Q: What does r²SCAN give for a (10-10)-oriented surface of Au10Ga16Na5 (#176)?
A: The work function is 3.8 eV.

Q: What does r²SCAN give for the (111) surface of Fe2AlB2 (Cmmm)?
A: The work function is 4.9 eV.

Task: estimate the r²SCAN result for a (10-12)-oriented surface of N3Y2Zr (#164).
Answer: work function 1.7 eV

Q: What does PBEsol give for a (10-1)-oriented surface of N5Ti6 (#12)?
A: The work function is 3.1 eV.